Computed values

At the HSE06 at r2SCAN's lattice level, an interstitial N atom in bixbyite In2O3 (Ia-3) (defect charge +2, C1 point symmetry) shows a mean distance from N to 2 O neighbours (for the defect's N) of 1.331 Å.

According to r2SCAN meta-GGA, a substitutional Sn impurity at the Hf site complexed with an interstitial N atom in monoclinic HfO2 (defect charge +2, C1 point symmetry) has a mean distance from N to 2 O neighbours (for the defect's N) of 1.368 Å and a net spin moment of 1 μB.